First-principles data

Y5O7 (C2/m, #12), +4.5% uniaxial strain along [010]
functional: HISS
density of states within about 0.4 eV of the Fermi level: 0.131 states/eV per atom
energy relative to the unstrained cell: 21.36 meV/atom
uniaxial stress, positive in tension: 11.03 GPa

Ca3Sc2Cr2As2O5 (I4/mmm, #139)
functional: r2SCAN meta-GGA
remark: doubtful: it includes the strain energy of another functional's geometry
energy of formation: -2.5 eV/atom